First-principles data

Formula	Space group	Functional	Result
Pb2HgSTeSe	Cm	optPBE-vdW	atomic volume 30.1 Å³ per atom
CeSb5	C2/m	HSE	calculated E_gap 0.00 eV